Calculated properties

The band of the torsion of OH bonded to Si (mixed with the bend of MoH bonded to two N and O; the highest in wavenumber of 3 such; one mode per cell) at the reacting site after the step O-Mo(NMe2)3* → O-MoH(NMe2)2* + MeN=CH2 (earlier: Mo(NMe2)4 binds at O-H and loses NMe2 as HNMe2) on α-cristobalite SiO₂(101) surface with 4.9 single silanol groups per nm² (supercell cross-section 1.6 nm²) was studied in rev-vdW-DF2 (remark: such values missed their lab check in r2SCAN+rVV10; the product may have lower forms), where its harmonic wavenumber equals 623 cm-1.